First-principles data

non-crystalline In–Ga–Zn oxide with [In]:[Ga]:[Zn] = 3:1:2, O atom (bonded to 3 In and 1 Zn; to 2 In and 2 Zn without the defect; 3.19 Å from the defect) at interstitial H (charge -1; as a hydroxyl; nearest metals Zn at 2.4 Å, Zn at 2.4 Å, In at 2.6 Å, In at 2.7 Å and In at 2.9 Å) / r2SCAN meta-GGA (remark: not checked against measurements; a learned potential made the glass; the structure isn't a minimum in HSE06; it may ionize in a larger cell; metals trap two of the electrons, and in HSE06 such forms are almost never as stable as charge +1; includes a lasting rearrangement of the glass; without the cell's charged background, about 0.2 eV higher per unit of positive charge; with the core hole its sign may differ) / initial-state O 1s core-level shift (CLS) from the mean O binding energy in the defect-free film -0.18 eV / initial-state O 1s core-level binding energy shift relative to the same atom in the defect-free structure -0.32 eV
normal-density SiO2 continuous random network generated by bond switching, one triplet O2 molecule, bottleneck aperture in one simulation box, ringed by 7 Si and 7 O atoms, centered 2.44 Å from the closest atom of the empty glass, 2.51 Å O-to-O closest contact / transition-state theory on r2SCAN+rVV10 (remark: this method missed its lab check on average over such films; the glass is a bond-switching model; the search can miss sites where the gas takes an electron or reacts; uncertain by an order of magnitude or more; this model of silica is too open, and so too permeable) / decadic logarithm of the gas permeability coefficient in mol·m⁻¹·s⁻¹·Pa⁻¹ for that cell at infinite dilution and 25 °C -20.1 / decadic logarithm of the gas permeability coefficient in mol·m⁻¹·s⁻¹·Pa⁻¹ for that cell at infinite dilution and 200 °C -18.3 / decadic logarithm of the gas permeability coefficient in mol·m⁻¹·s⁻¹·Pa⁻¹ for that cell at infinite dilution and 400 °C -17.3 / decadic logarithm of the gas permeability coefficient in mol·m⁻¹·s⁻¹·Pa⁻¹ for that cell at infinite dilution and 900 °C -16.2
amorphous form of InGaZnO4, Ga atom (bonded to 4 O; 3.65 Å from the defect) at an O vacancy holding one H (charge +1; as H on metal; the missing O was bonded to 1 In, 1 Ga and 2 Zn; nearest metals Ga at 1.9 Å, In at 2.3 Å, Zn at 2.6 Å, Zn at 3.1 Å and In at 3.6 Å) / r2SCAN meta-GGA (remark: not checked against measurements; a learned potential made the glass; includes a lasting rearrangement of the glass; without the cell's charged background, about 0.2 eV higher per unit of positive charge; with the core hole its sign may differ) / initial-state Ga 1s core-level shift (CLS) from the mean Ga binding energy in the defect-free film 0.01 eV / initial-state Ga 1s core-level binding energy shift relative to the same atom in the defect-free structure 0.03 eV
clean W(110) surface, reaction [C2H3O2]* + HfCp2Cl2 → Cl* + [C2H3O2]Hf(C5H5)2Cl* (HfCp2Cl2 = dichlorobis(cyclopentadienyl)hafnium) at a full inhibitor layer of acetic acid (bound by AcOH → C2H3O2* + ½ H2; 7.4 per nm²), supercell area 1.48 nm², p_gas = 10 Pa / transition-state theory on optB88-vdW//r2SCAN+rVV10 (remark: not checked against measurements; from a constrained structure, not a true saddle; the final products' energy is unknown; with estimated vibrations) / lg(r_net / s⁻¹) per site, competing pathways excluded, T = 150 °C -59.7 / lg(r_net / s⁻¹) per site, competing pathways excluded, T = 250 °C -48.6 / lg(r_net / s⁻¹) per site, competing pathways excluded, T = 350 °C -41.1
TiSi2 (space group Fddd), P trapped at a vacancy of Si, P adjacent to 5 Ti and 9 Si, including the cost of creating the Si vacancy, relative to gas-phase P2 and pure silicon / r2SCAN meta-GGA (remark: not checked against measurements) / energy of solution ΔE_sol (ZPE not included) -1.45 eV / ZPE-corrected solution energy -1.43 eV
Nb (space group Im-3m), interstitial carbon (C_i) diffusion / PBEsol + harmonic transition-state theory on rescaled r2SCAN geometries and vibrations (remark: the same calculation in r2SCAN missed its lab check on diffusivities) / log₁₀[D(100 °C)/(m² s⁻¹)] -25.9 / log₁₀[D(400 °C)/(m² s⁻¹)] -17.3 / log₁₀[D(800 °C)/(m² s⁻¹)] -13.3 / Arrhenius activation energy Ea of diffusion at 400 °C 1.43 eV / common logarithm of the diffusion frequency factor D₀ in m²/s at 400 °C -6.6
V_O containing one H in a-In2O3, q = -1, d(H–In) = 1.87, 2.08, 2.38 Å, shortest d(H–O) = 2.48 Å / r2SCAN meta-GGA (remark: a learned potential made the glass; this method's wavenumbers just missed their lab check) / harmonic ν_max of H 1400 1/cm / Bader net charge on hydrogen -0.49 e
amorphous In-Ga-Zn oxide (In:Ga:Zn = 1:3:6), In atom (neighbours O at 2.11, 2.14, 2.18, 2.22, 2.23 and 2.30 Å; nearest metal Zn at 3.13 Å; 2.89 Å from the defect) at interstitial H (charge +1; as a hydroxyl; nearest metals Ga at 2.3 Å, Zn at 2.5 Å, In at 2.6 Å, In at 2.9 Å and Ga at 2.9 Å) / LAK ΔSCF on r2SCAN geometries (remark: not checked against measurements; a learned potential made the glass; without the cell's charged background, about 0.2 eV higher per unit of positive charge) / In 3d core-level shift (CLS) from the mean In binding energy in the pristine film 0.14 eV
ZrTiAs (space group I4/mmm), DFT-r2SCAN optimised crystal structure / r2SCAN + Boltzmann transport with a constant mean free path (remark: this method missed its lab check; so anisotropic that a polycrystal's value can lie far from the mean) / ordinary Hall coefficient R0 at 295 K in a weak field parallel to a (negative for electron-like carriers) 11.5 ×10⁻¹⁰ m³/C / low-field ordinary Hall coeff. (295 K, B ∥ c, n-type negative) 3.15 ×10⁻¹⁰ m³/C / directionally averaged low-field Hall coefficient R0 at T = 295 K 8.70 ×10⁻¹⁰ m³/C
polar orthorhombic HfO2 (space group Pca2_1), carbon interstitial / r2SCAN meta-GGA (remark: the spin is unsure; a lower state may be missing) / N_unpaired (q = +4) 0.0 / N_unpaired (q = +2) 0.0 / N_unpaired (q = +1) 1 / N_unpaired (q = 0) 0.0 / N_unpaired (q = -1) 1 / N_unpaired (q = -2) 0.0
Janus H-WSTe monolayer (Te-W-S, S facing up) on a single MoSe2 layer in AbA BaB registry, stacking listed bottom to top, anions in uppercase, layers strained to a common in-plane lattice constant / r2SCAN+rVV10 (remark: not checked against measurements) / interlayer gap Δz between the interfacial atomic planes 3.416 Å / ΔV (top vacuum − bottom vacuum) -1321.4 mV / frequency of the shearing vibration between rigid layers 17.2 1/cm / interlayer breathing mode frequency in the rigid-layer approximation 27.6 1/cm / net number of electrons transferred per unit area from the lower layer to the upper layer -4.94 ×10¹² cm⁻²
decomposition AlH3Cl* → AlH2Cl* + H* over Al-terminated γ-TiAl(110) / rev-vdW-DF2 (remark: this method missed its lab check; a bond is so stretched that an adsorbate may be little more than its pieces) / activation barrier relative to the adsorbed reactant 0.13 eV
Ir (space group Fm-3m), free-standing 1.09 nm thick (110) film, 8 atomic layers thick, top surface covered by an ordered fluorine overlayer at 9.5 atoms nm⁻², T = 300 K, current ∥ [1-10] / PBEsol + non-self-consistent spin-orbit coupling on rescaled r2SCAN geometries (remark: not checked against measurements; functionals differ widely on its moments; for the clean film: a lower magnetic state may have been missed) / ballistic conductance normalised by that of the bare film for the same transport direction 0.951
BH3 adsorbed on hydroxylated monoclinic ZrO2(-111), with 4.5 bridging OH per nm², coverage 0.75 per nm², intact / rev-vdW-DF2//r2SCAN+rVV10 (remark: not checked against measurements; counts from the monomer, though the vapour can be largely dimers; a bond of the surface opens) / adsorption energy, defined as E(adsorbate/surface) − E(surface) − E(free adsorbate) -2.02 eV
SiH3OC(CH3)(CHC(CH3)(O))/NiSi(111) (Ni/Si termination) / r2SCAN+rVV10//rev-vdW-DF2 (remark: the same calculation in rev-vdW-DF2 missed its lab check; a lower, chelated state may have been missed) / energy of adsorption (negative = exothermic) -2.37 eV / formation energy relative to CH4(g), H2O(g), SiH4(g) and H2(g) 3.46 eV
substitutional N on the O site in amorphous In-Zn-O (In:Zn = 1:5), on a fourfold-coordinated O site with Zn neighbors at 1.93, 1.99, 2.04 and 2.07 Å in the defect-free host / HSE06 (relaxed in HSE06) (remark: a learned potential made the glass; not checked against measurements, and a related check on crystals missed; one site in one model) / energy of reaction of ½N2 with the oxygen vacancy of charge 0 to give a filled site of charge -1 (Fermi level at the bottom of the conduction band, negative if energetically favourable) 0.91 eV / energy of reaction of ½N2 with the oxygen vacancy of charge +2 to give a filled site of charge -1 (Fermi level at the bottom of the conduction band, negative if energetically favourable) 1.75 eV
D019 WIr3, DFT-r2SCAN optimised crystal structure / r2SCAN + Boltzmann transport with a constant mean free path (remark: this method missed its lab check; a component's sign depends on the scattering that is assumed; the bands' parts of the mean Hall coefficient nearly cancel, so unequal scattering could change even its sign) / ordinary Hall coefficient R0 at 295 K in a weak field parallel to a (negative for electron-like carriers) -0.691 ×10⁻¹⁰ m³/C / low-field ordinary Hall coeff. (295 K, B ∥ c, n-type negative) 2.99 ×10⁻¹⁰ m³/C / directionally averaged low-field Hall coefficient R0 at T = 295 K 0.537 ×10⁻¹⁰ m³/C
polar orthorhombic (Pca21) ZrO2 with Yb on 12.5% of the cation sites and compensating vacancies on 3.12% of the O sites, stress-free, one quasi-random Zr28Yb4O62 cell, single domain, axis 1 the long one and 3 along the polarization as counted from fluorite / r2SCAN+rVV10 (remark: not checked against measurements; uncertain, as one strain is very soft; functionals disagree widely) / 33 component of the piezoelectric strain tensor d -0.9 pm/V
La–Ga co-doped polar o-phase Hf0.5Zr0.5O2 (Pca2_1) with La on 6.25% and Ga on 6.25% of cation sites, compensated by vacancies on 3.12% of O sites, σ = 0, Hf14Zr14La2Ga2O62 SQS (one configuration), monodomain, direction 1 = longest axis, direction 3 = +P defined from the fluorite structure / r2SCAN+rVV10 (remark: not checked against measurements) / e33 piezoelectric coefficient -1.38 C/m2 / e31 piezoelectric coefficient -1.11 C/m2 / e32 piezoelectric coefficient -1.46 C/m2 / e15 piezoelectric coefficient -0.14 C/m2 / e24 piezoelectric coefficient 0.44 C/m2
isolated neutral Y–Ir atom pair, lowest-energy electronic solution found, vs. two non-interacting atoms / scalar-relativistic MP2 (remark: not checked against measurements; lacks spin-orbit coupling, which matters here; far from CCSD(T), as second order isn't enough) / interaction potential at an internuclear distance of 1.5 Å 12.57 eV / interaction potential at an internuclear distance of 1.6 Å 3.984 eV / interaction potential at an internuclear distance of 1.8 Å -4.411 eV / interaction potential at an internuclear distance of 2 Å -6.923 eV
4H-SiC, silicon-hydrogen pair (Si_C–H_i), 4H polytype, charge 0, spin 1/2, on the hexagonal site of C, about Cs symmetry, nucleus: Si with 3 C at 1.85 to 1.88 Å and 1 Si at 2.19 Å, 3.81 Å from the atom with the most spin / PBEsol on HSE06 geometries (remark: this charge is never the stable one) / atomic spin population (Voronoi partitioning) 0.127 electrons
reaction Ru(PhEt)(chd)* → Ru(chd)* + PhEt* on Ru(0001) precovered with 5.0 H per nm², 1.59 nm² cell, PhEt: ethylbenzene, chd: 1,3-cyclohexadiene / rev-vdW-DF2 (remark: this method missed its lab check on clean surfaces' barriers; the search may have missed a lower arrangement of the layer; the path may rise further; only an estimate, as no saddle converged) / activation barrier relative to the adsorbed reactant 0.98 eV
gas-phase dissociative ionization e⁻ + HfCl3(OEt) → HfCl3⁺ + OEt + 2 e⁻ / ωB97M-V//ωB97X-D3(BJ) (remark: not checked against measurements; a structure keeps a stray imaginary mode) / 0 K thermochemical threshold energy 13.12 eV
cation-codoped polar orthorhombic ZrO2 containing Y (6.25% of cation sites) and Ta (6.25% of cation sites), (001) film, 0% biaxial strain, Zr28Y2Ta2O64 SQS cell, homogeneous polarization switching via Pbcm with O crossing the cation planes / DFT (PBEsol) (remark: not checked against measurements) / barrier height for polarization switching 134.4 meV per formula unit / reaction energy of polarization switching, E_final − E_initial, without dopant rearrangement -0.5 meV per formula unit / spontaneous polarisation along c, taken as half the switched charge 66.7 μC/cm²